Crystal & Symmetry & Case & Theory & Remark & Formation energy [eV/atom] & measured \\
\hline
Ru$_2$V$_3$Nb$_3$ & C2/m, #12 & (2,2) superlattice & OFR2 & doubtful: it includes the strain energy of another functional's geometry & -0.21 & - \\
GaAlCu$_2$Co$_2$Ru$_2$ & P4mm, #99 & (1,1) superlattice & LDA & doubtful: it includes the strain energy of another functional's geometry & -0.01 & - \\
TaN & P$\bar{6}$2m, #189 & - & SCAN+rVV10 & doubtful: it includes the strain energy of another functional's geometry & -1.35 & TaN (phase not stated): formation enthalpy = -243.3 kJ/mol, or -1.261 eV/atom (298 K) \\
Ga$_3$InPNAs$_2$ & Pmm2, #25 & (1,1) superlattice & PET-OMat-S (machine-learned potential) & - & -0.15 & - \\
GaAlCd$_4$Mg$_2$ & Amm2, #38 & (1,1) superlattice & PBEsol & - & -0.02 & - \\
KCs$_5$Sb$_2$ & P$\bar{6}$m2, #187 & - & LDA & doubtful: it includes the strain energy of another functional's geometry & -0.53 & - \\
Ru$_3$Ir$_3$Nb$_2$ & P$\bar{6}$m2, #187 & (1,1) superlattice & MACE-MPA-0 (machine-learned potential) & - & -0.39 & - \\
hexagonal HfB$_2$ & - & - & TM & - & -1.13 & formation enthalpy = -329 kJ/mol (298 K) \\
SnCu$_2$MgTe$_4$ & P$\bar{4}$2m, #111 & - & PET-MAD-S 1.6 (machine-learned potential) & - & -0.39 & - \\
GaAlFe$_4$Ti$_2$ & P4/mmm, #123 & (1,1) superlattice & PBEsol & - & -0.41 & - \\
Al$_2$In$_2$PNSb$_2$ & P$\bar{4}$m2, #115 & (2,2) superlattice & PBEsol & - & -0.03 & - \\
Ta$_2$ZrHfCr$_2$C$_6$ & Pmm2, #25 & (1,1) superlattice & SevenNet-0 (machine-learned potential) & - & -0.42 & - \\
Ba2H2O2BrCl & P3m1 & 2 + 2 superlattice & optPBE-vdW & - & -2.26 & - \\
Ti$_3$Te$_2$Se & R32, #155 & - & r2SCAN & - & -0.86 & - \\
Mn$_2$TaHf & P4/mmm, #123 & - & r2SCAN & - & -0.06 & - \\
LiSrP & P$\bar{6}$m2, #187 & - & PBEsol & - & -0.93 & - \\